At the PBEsol level, CoMoNi$_2$Si$_4$W in Cm shows a DOS within ~0.4 eV of E$_F$ of 0.522 states/eV per atom, a polycrystalline shear modulus in the Voigt-Reuss-Hill approximation of 71.17 GPa, a modulus of elasticity (Hill average) of 190.5 GPa, an ω$_{max}$(Γ) of the simulation cell of 386.1 cm-1, a mixing energy relative to W$_2$CoNi$_2$Si$_4$ and Mo$_2$CoNi$_2$Si$_4$ in the Imm2 structure of 0.374 meV per atom and an isotropic Poisson ratio (VRH) of 0.338.
According to PBEsol, Rh$_3$ScY$_2$ in Cmmm has an atomic volume of 18.3 Å^3/atom.
According to HSE06, a neutral selenium vacancy (next to 6 Sc) in CaSc$_4$Se$_5$ in C2/m (30-atom supercell, referenced to the pure elements) (remark: doubtful: it includes the strain energy of another functional's geometry) has a formation enthalpy of 4.10 eV.
According to r²SCAN, a neutral Se-on-Bi antisite in Cu2BiInSe4 in I-42m (32-atom cell, from the pure elements) has a formation enthalpy of 1.65 eV.
According to PBEsol+DMFT, the (100) surface plane of CoPt$_8$ in I4/mmm (t$_{film}$ = 12.4 Å) has a maximum PM-phase persistent d-shell moment of 1.766 Bohr magnetons and a largest unscreened (instantaneous) d-shell local moment of 1.981 Bohr magnetons.
At the SOGGA level, the neutral oxygen interstitial in Al$_5$CoFe$_4$ in P4/mmm (40-atom supercell) shows a spin polarization around the Fermi energy of -46.64 %, a total spin magnetic moment of the cell of 12.17 Bohr magnetons and a highest spin magnetic moment among all atomic sites of 1.624 Bohr magnetons.
According to r²SCAN+D3(BJ), the (100) surface plane of F$_5$Rb$_2$Ti in Immm (t$_{film}$ = 10.0 Å) has a VBM depth below vacuum of 1.84 eV.
At the r²SCAN level, a neutral yttrium vacancy in CaCu$_6$Y$_2$ in P6/mmm (27-atom supercell) shows a DOS within ~0.4 eV of E$_F$ of 0.516 states/eV per atom.
According to r²SCAN, ClK$_2$N$_2$ in C2/m has a formation enthalpy of -0.98 eV per atom.
According to r²SCAN, ordered ScMnSi$_{0.25}$Ge$_{0.75}$ in Pm (remark: not the ground state) has a net magnetization of 1.18 μB/atom.
At the HSE06 level, the (010) surface plane of Fe$_3$Ni$_6$Pd in P2$_1$/m (t$_{film}$ = 8.1 Å) shows a net magnetization of 1.47 μB/atom.
According to PBEsol, the (110) surface of V3Mo in Cmcm (14.6 Å film) has a theoretical energy band gap of 0.00 eV.